First-principles data

| Crystal | Symmetry | Method | Remark | Result |
|---|---|---|---|---|
| Y5Rh4Sn | P4/mmm | r2SCAN | - | stiffness matrix element C11 158 GPa; stiffness matrix element C12 69.6 GPa; stiffness matrix element C13 66.4 GPa; stiffness matrix element C33 151 GPa; stiffness matrix element C44 33.5 GPa; stiffness matrix element C66 28.0 GPa |
| CaLaFeMoO6 | Pc | r2SCAN+U | - | stiffness matrix element C46 4.5 GPa |
| CaPd2CuAs | P4/nmm | r2SCAN | - | stiffness matrix element C11 128 GPa; stiffness matrix element C12 66.3 GPa; stiffness matrix element C13 101 GPa; stiffness matrix element C33 163 GPa; stiffness matrix element C44 41.2 GPa; stiffness matrix element C66 42.1 GPa |
| Rb2Cu2CrS4 | #132 | r2SCAN | - | stiffness matrix element C11 75.3 GPa; stiffness matrix element C12 20.3 GPa; stiffness matrix element C13 20.8 GPa; stiffness matrix element C33 51.6 GPa; stiffness matrix element C44 16.0 GPa; stiffness matrix element C66 23.6 GPa |
| YIrZn4 | F-43m | r2SCAN | - | stiffness matrix element C11 229 GPa; stiffness matrix element C12 85.2 GPa; stiffness matrix element C44 64.6 GPa |
| C14H12Cl2O2 | #2 | r2SCAN+rVV10 | - | stiffness matrix element C44 6.5 GPa; stiffness matrix element C55 4.4 GPa; stiffness matrix element C66 9.6 GPa; stiffness matrix element C14 -1.0 GPa; stiffness matrix element C15 -0.7 GPa; stiffness matrix element C16 0.7 GPa |
| Rb2KCrF6 | Fm-3m | r2SCAN+U | - | stiffness matrix element C11 97.3 GPa; stiffness matrix element C12 15.9 GPa; stiffness matrix element C44 10.9 GPa |
| K3BiO4 | #2 | r2SCAN | - | stiffness matrix element C44 20.3 GPa; stiffness matrix element C55 13.7 GPa; stiffness matrix element C66 21.7 GPa; stiffness matrix element C14 -2.5 GPa; stiffness matrix element C15 8.6 GPa; stiffness matrix element C16 0.8 GPa |
| Sn2PO4 | #5 | r2SCAN+rVV10 | elastically unstable | stiffness matrix element C11 68.9 GPa; stiffness matrix element C12 10.8 GPa; stiffness matrix element C13 13.7 GPa; stiffness matrix element C22 55.0 GPa; stiffness matrix element C23 -1.7 GPa; stiffness matrix element C33 49.3 GPa |
| TiNb2Ga | #123 | r2SCAN | elastically unstable | stiffness matrix element C11 157 GPa; stiffness matrix element C12 217 GPa; stiffness matrix element C13 95.3 GPa; stiffness matrix element C33 258 GPa; stiffness matrix element C44 68.0 GPa; stiffness matrix element C66 116 GPa |
| Sc4CoRh2Ga | #166 | r2SCAN | - | stiffness matrix element C11 192 GPa; stiffness matrix element C12 85.5 GPa; stiffness matrix element C13 77.9 GPa; stiffness matrix element C33 193 GPa; stiffness matrix element C44 57.8 GPa; stiffness matrix element C14 -4.4 GPa |
| BaHf2N3 | Immm | r2SCAN | - | stiffness matrix element C11 216 GPa; stiffness matrix element C12 110 GPa; stiffness matrix element C13 113 GPa; stiffness matrix element C22 331 GPa; stiffness matrix element C23 102 GPa; stiffness matrix element C33 288 GPa |
| AgAuF5 | C2/c | r2SCAN+rVV10 | - | stiffness matrix element C11 41.5 GPa; stiffness matrix element C12 13.9 GPa; stiffness matrix element C13 47.1 GPa; stiffness matrix element C22 44.0 GPa; stiffness matrix element C23 44.0 GPa; stiffness matrix element C33 142 GPa |
| Zr4PS5 | #12 | r2SCAN | - | stiffness matrix element C11 187 GPa; stiffness matrix element C12 41.6 GPa; stiffness matrix element C13 21.5 GPa; stiffness matrix element C22 169 GPa; stiffness matrix element C23 56.3 GPa; stiffness matrix element C33 118 GPa |
| LaPd4Sn2 | #140 | r2SCAN | - | stiffness matrix element C11 157 GPa; stiffness matrix element C12 106 GPa; stiffness matrix element C13 105 GPa; stiffness matrix element C33 162 GPa; stiffness matrix element C44 34.7 GPa; stiffness matrix element C66 10.3 GPa |
| ZnFeF4 | #65 | r2SCAN+U | - | stiffness matrix element C44 27.8 GPa; stiffness matrix element C55 43.0 GPa; stiffness matrix element C66 14.1 GPa |
| CaCu4ZnGa2 | R-3m | r2SCAN | - | stiffness matrix element C11 164 GPa; stiffness matrix element C12 80.8 GPa; stiffness matrix element C13 51.0 GPa; stiffness matrix element C33 86.5 GPa; stiffness matrix element C44 26.2 GPa; stiffness matrix element C14 -20.9 GPa |
| Zr2Au3Al2 | C2/m | r2SCAN | - | stiffness matrix element C44 72.1 GPa; stiffness matrix element C55 58.9 GPa; stiffness matrix element C66 68.0 GPa; stiffness matrix element C15 2.9 GPa; stiffness matrix element C25 -4.6 GPa; stiffness matrix element C35 5.4 GPa |
| ScIr3B3 | #176 | r2SCAN | - | stiffness matrix element C11 249 GPa; stiffness matrix element C12 113 GPa; stiffness matrix element C13 163 GPa; stiffness matrix element C33 317 GPa; stiffness matrix element C44 101 GPa |
| MgGaRhO4 | #74 | r2SCAN | - | stiffness matrix element C11 320 GPa; stiffness matrix element C12 128 GPa; stiffness matrix element C13 140 GPa; stiffness matrix element C22 346 GPa; stiffness matrix element C23 159 GPa; stiffness matrix element C33 283 GPa |
| KMnP | P4/nmm | r2SCAN | - | stiffness matrix element C11 89.9 GPa; stiffness matrix element C12 4.1 GPa; stiffness matrix element C13 17.3 GPa; stiffness matrix element C33 38.0 GPa; stiffness matrix element C44 16.0 GPa; stiffness matrix element C66 36.4 GPa |
| MnCu5Zn6 | #71 | r2SCAN | - | stiffness matrix element C11 161 GPa; stiffness matrix element C12 117 GPa; stiffness matrix element C13 92.4 GPa; stiffness matrix element C22 135 GPa; stiffness matrix element C23 121 GPa; stiffness matrix element C33 161 GPa |
| Bi3Te2S | P-3m1 | r2SCAN+rVV10 | - | stiffness matrix element C11 77.5 GPa; stiffness matrix element C12 25.2 GPa; stiffness matrix element C13 22.9 GPa; stiffness matrix element C33 32.9 GPa; stiffness matrix element C44 22.1 GPa; stiffness matrix element C14 12.7 GPa |
| AgPt4Te8 | #216 | r2SCAN+rVV10 | - | stiffness matrix element C11 77.1 GPa; stiffness matrix element C12 49.0 GPa; stiffness matrix element C44 27.7 GPa |
| Ba4GaTaO8 | #65 | r2SCAN | - | stiffness matrix element C44 43.1 GPa; stiffness matrix element C55 45.1 GPa; stiffness matrix element C66 42.2 GPa |
| BaSr6Zn2 | #12 | r2SCAN | - | stiffness matrix element C46 -1.8 GPa |
| MgZnSi2O6 | #15 | r2SCAN | - | stiffness matrix element C46 9.8 GPa |
| Rh3IrB3 | #148 | r2SCAN | - | stiffness matrix element C11 333 GPa; stiffness matrix element C12 198 GPa; stiffness matrix element C13 197 GPa; stiffness matrix element C33 358 GPa; stiffness matrix element C44 79.7 GPa; stiffness matrix element C14 17.7 GPa |
| TiMo3As4 | #6 | r2SCAN | - | stiffness matrix element C44 72.1 GPa; stiffness matrix element C55 126 GPa; stiffness matrix element C66 137 GPa; stiffness matrix element C15 -5.6 GPa; stiffness matrix element C25 -0.8 GPa; stiffness matrix element C35 2.7 GPa |
| Hf3Pd12Al | #123 | r2SCAN | - | stiffness matrix element C11 279 GPa; stiffness matrix element C12 147 GPa; stiffness matrix element C13 149 GPa; stiffness matrix element C33 273 GPa; stiffness matrix element C44 110 GPa; stiffness matrix element C66 108 GPa |
| TiAu6In | #12 | r2SCAN | - | stiffness matrix element C11 199 GPa; stiffness matrix element C12 130 GPa; stiffness matrix element C13 116 GPa; stiffness matrix element C22 168 GPa; stiffness matrix element C23 132 GPa; stiffness matrix element C33 153 GPa |
| Sc2AuZn2 | #107 | r2SCAN | - | stiffness matrix element C11 129 GPa; stiffness matrix element C12 84.6 GPa; stiffness matrix element C13 75.5 GPa; stiffness matrix element C33 139 GPa; stiffness matrix element C44 70.6 GPa; stiffness matrix element C66 84.3 GPa |